formula  symmetry  case  functional  remark  reciprocal of the direction-averaged inverse hole effective mass [m0]
Na₂GeS₃  #36  cell parameters taken from Ag₂GeS₃  r²SCAN  doubtful  1.844